First-principles data

HSE06 on r2SCAN geometries run on InGaZnO4 (amorphous, low density, 5.24 g/cm³), O atom (neighbours Zn at 1.84 Å (which has 3 O), Ga at 1.86 Å (4 O), Zn at 1.90 Å (4 O); 3.05 Å from the defect) at an O vacancy (charge +2; the missing O was bonded to 2 Ga and 1 Zn; nearest metals Zn at 2.8 Å, Ga at 3.0 Å, Ga at 3.1 Å, Ga at 3.1 Å and Zn at 3.1 Å) (remark: such values missed their lab check; a learned potential made the glass; includes a lasting rearrangement of the glass) finished: ¹⁷O NMR quadrupolar coupling parameter C_Q = 6.25 MHz, quadrupolar asymmetry parameter ηQ = 0.26